First-principles data

Task: estimate the HSE06 result for tetragonal Ca3CuN2O (space group P4/mmm, No. 123).
Answer: calculated E_gap 0.0 eV

Q: What does EAM (force field) give for tetragonal Co3Ni4Pt (space group P4/mmm, No. 123)?
A: The lowest optical phonon frequency at Γ (imaginary shown as negative) is 63.40 cm-1.

Q: What does r2SCAN+D3(BJ) give for trigonal AlGa7Se6Te2 (space group P3m1, No. 156) (-2% uniaxial strain along [1-100])?
A: The directionally averaged hole effective mass (harmonic mean) is 0.288 m_0, the energy relative to the unstrained structure is 2.996 meV atom⁻¹ and the uniaxial stress (tension positive) is -1.849 GPa.

Task: estimate the PBEsol result for Mn3CoNi12 (space group P4/mmm).
Answer: density of states within about 0.4 eV of the Fermi energy 1.159 states/eV per atom, spin polarisation in the vicinity of the Fermi level -15.75 % and highest spin moment of any atom 3.163 μ_B

Q: What does PET-MAD-S 1.6 (machine-learned potential) give for hexagonal N2S2SiV2 (space group P-6m2, No. 187)?
A: The V/N is 11 Å^3/atom.

Task: estimate the PBEsol result for tetragonal Ca2P4SiSn (space group I-4, No. 82).
Answer: V/N 23 Å^3/atom

Q: What does r2SCAN give for an atomically thin sheet of AlCl6Sc (+3% biaxial strain in its plane)?
A: The electron affinity χ is 4.3 eV.

Task: estimate the mTASK result for orthorhombic Co2ReRu3 (space group Amm2, No. 38).
Answer: density of states within about 0.2 eV of the Fermi energy 0.933 states/eV per atom